Calculated properties

Within LAK on r2SCAN geometries, an O atom (bonded to 1 In, 1 Ga and 2 Zn at 1.84 to 2.25 Å) in low-density amorphous InGaZnO<sub>4</sub> (4.75 g/cm³) (melt-quench model no. 6, without defects) (remark: such values missed their lab check; a learned potential made the glass) is found to have a nuclear quadrupole coupling constant C_Q of ¹⁷O of -2.57 MHz.